{"formula": "Ti4AlC2S (11-20) surface", "sg": "P-6m2", "case": "7.8 Å thick film", "xc": "DFT (PBEsol)", "density of states within about 0.2 eV of the Fermi level [states/eV per atom]": 0.574}
{"formula": "TiCoGa2 (0 0 1) surface", "sg": "Cmcm", "case": "6.2 Å thick film", "xc": "r2SCAN meta-GGA", "density of states within about 0.2 eV of the Fermi level [states/eV per atom]": 0.662}
{"formula": "Co3Pd (1 0 0) surface", "sg": "I4/mmm", "case": "5.4 Å thick film", "xc": "HISS", "remark": "doubtful: the run may have ended in a false, metastable or unconverged electronic or spin state", "density of states within about 0.2 eV of the Fermi level [states/eV per atom]": 0.259, "spin polarisation near the Fermi level [%]": -17.03, "largest spin moment on one atom [μB]": 2.538}
{"formula": "Ir3Pt (1 0 0) surface", "sg": "I4/mmm", "case": "3.8 Å thick film", "xc": "DFT (PBEsol)", "density of states within about 0.2 eV of the Fermi level [states/eV per atom]": 1.846}